DFT results

1. AgCuF6 (space group R-3, rhombohedral), -1.2% isotropic strain within the (11-20) plane: r2SCAN total magnetic moment per atom 0.00 μB per atom